Simulation summary

## GaAlN2 [P3m1], -1.5% biaxial strain in the (0001) plane
GGA-PBEsol results
remark: without LO-TO splitting
maximum zone-center phonon frequency (no LO-TO splitting): 834 1/cm

## beta-MgCl2 [P-3m1, #164]
rev-vdW-DF2 results
remark: without LO-TO splitting
maximum zone-center phonon frequency (no LO-TO splitting): 344 1/cm